Simulation summary

## luzonite Ga3AlAs4 [P-43m], F on As's site, an ordered alloy
HSE06 results
remark: a charge may not be stable
lowest stable charge: -2 e